We ran r2SCAN+U on Li2AlMoO4 (lithium aluminum molybdenum oxide) (P4122) and found that its volume per atom is 9.2 Å³/atom.
When IPdTe (P42/mmc) is calculated with r2SCAN+rVV10, the elastic shear modulus is 18 GPa and the Young's modulus is 45 GPa.
We ran r²SCAN on Lu2SeF4 (R-3m) and found that its total magnetic moment per atom is 0.00 Bohr magnetons per atom.
We ran r²SCAN on V2SnSb3 (vanadium tin antimonide) (Cmcm) and found that its largest atomic magnetic moment is 1.95 μB, its μ0M is 0.00 T, its magnitude of the spin polarization at the Fermi level is 0.0 % and its magnetic energy difference ΔE = E_other − EFM (lowest-energy other order) is -83 meV per magnetic atom.